## gas-phase ion-pair formation e⁻ + GaMe2(NC4H8) → GaMe(NC4H8)⁺ + CH3⁻ + e⁻, ligand: pyrrolidino
r2SCAN-D4//ωB97X-D3(BJ) results
remark: not checked against measurements
thermochemical threshold at 0 K: 9.19 eV

## gas-phase dissociative ionization e⁻ + Nb(O)Me → NbO + CH3⁺ + 2 e⁻
ωB97M-V//ωB97X-D3(BJ) results
remark: not checked against measurements
thermochemical threshold at 0 K: 12.36 eV

## gas-phase dissociative electron attachment e⁻ + Hacnac → CH3NHC(CH3)CHCO + CH3⁻, parent molecule: 4-methylamino-3-penten-2-one
CCSD(T)//ωB97X-D3(BJ) results
remark: not checked against measurements
thermochemical threshold at 0 K: 3.60 eV

## the gas-phase dissociative electron attachment e⁻ + CNMe → CN⁻ + CH3, parent molecule: methyl isocyanide
CCSD(T)//ωB97X-D3(BJ) results
remark: not checked against measurements
thermochemical threshold at 0 K: 0.30 eV

## electron-impact ion-pair formation of S⁺ and F⁻ from gas-phase SF
r2SCAN-D4//ωB97X-D3(BJ) results
remark: not checked against measurements
thermochemical threshold at 0 K: 10.80 eV

## the gas-phase dissociative ionization e⁻ + SeH(OEt) → Se(OEt)⁺ + H + 2 e⁻
PBE0-D3(BJ)//ωB97X-D3(BJ) results
remark: not checked against measurements
thermochemical threshold at 0 K: 11.36 eV

## I⁻ formation from gaseous AsOI by electron-induced ion-pair dissociation, leaving AsO⁺
ωB97M-V//ωB97X-D3(BJ) results
remark: not checked against measurements
thermochemical threshold at 0 K: 7.46 eV

## gas-phase dissociative ionization e⁻ + AsCl2(OtBu) → AsCl(OtBu) + Cl⁺ + 2 e⁻
ωB97M-V//ωB97X-D3(BJ) results
remark: not checked against measurements
thermochemical threshold at 0 K: 16.30 eV